Computed values

crystal & functional & remark & result & lab value \\
\hline
Fm-3m Ir(111) on Fm-3m SrTe(100) & r²SCAN+rVV10 & - & shortest interatomic distance across the interface 2.74 Å; interfacial dipole 2.55 eV & - \\
Pt(001) on SrF2(111) (fluorite structure) & r²SCAN+rVV10 & this method failed a lab check: a work of adhesion's change between two substrates & work of separation 0.58 J/m2; adhesion work (no more than twice the surface energy of the metal) 0.58 J/m2; contact angle 140 degrees & - \\
Ru(0001)/rock salt-structured LiF(110) & r²SCAN+rVV10 & - & interface spacing 2.48 Å & - \\
GaN/a-Nb$_{0.5}$Sn$_{0.5}$O$_{1.37}$N$_{0.59}$ interface & dielectric-dependent PBE0 & a learned potential made the glass & theoretical insulator band gap 3.234 eV & - \\
cubic GaP(110) on a monoclinic SrBi$_{2}$O$_{4}$(100) substrate & r²SCAN+rVV10 & - & work of separation 0.37 J/m2; shortest interatomic distance across the interface 1.89 Å; interfacial dipole 1.38 eV & - \\
monolayer PtS$_{2}$ in contact with Mo(110) & r²SCAN+rVV10 & - & unrelaxed work of separation W$_{sep}$ 2.280 J/m2; interface distance d 2.186 Å; contact work function 4.796 eV; shift of the vacuum level caused by the 2D overlayer 0.555 eV & - \\
cubic SrPd$_{2}$(111) on an orthorhombic Si$_{2}$N$_{2}$O(100) substrate & r²SCAN+rVV10 & - & shortest interatomic distance across the interface 2.40 Å & - \\
hexagonal Ti$_{2}$AlC(0001) on a monoclinic YNbO$_{4}$(010) substrate & r²SCAN+rVV10 & - & shortest interatomic distance across the interface 2.02 Å; interfacial dipole 0.66 eV & - \\
cubic GaN(111)A on a cubic BP(111)B substrate, fit 3 & r²SCAN+rVV10 & - & work of separation 4.56 J/m2; shortest interatomic distance across the interface 1.73 Å; interfacial dipole -0.54 eV & - \\
Si0.71875Ge0.28125/Ge on Si0.5Ge0.5(110) & HSE06+SOC & - & ΔE$_{c}$ (Ge relative to Si$_{0.71875}$Ge$_{0.28125}$) 0.225 eV; ΔE$_{v}$ (Si$_{0.71875}$Ge$_{0.28125}$ relative to Ge) -0.670 eV; theoretical energy gap of Si$_{0.71875}$Ge$_{0.28125}$ 0.993 eV; theoretical energy gap of Ge 0.548 eV & - \\
largely disordered Zr3Ti on amorphous ZrO2 with 7 O/nm² between them & DFT-r2SCAN & a learned potential made the glass & Φ$_{m}$,vac (separated metal slab) 3.479 eV & - \\
Sc/GaAs(110) & r²SCAN with HSE06 band edges & this method failed a lab check: a barrier's change between two contacts on one III–V crystal; this method failed a lab check: a barrier's change between two nitrides or other such compounds on Si or Ge & Schottky barrier to the conduction band 0.38 eV; Schottky barrier to the valence band 0.84 eV & Sc on GaAs: Schottky barrier for electrons 0.71 eV (film, 1e+16 carriers per cm³, MOCVD-grown GaAs, metal deposited in UHV, I-V) \\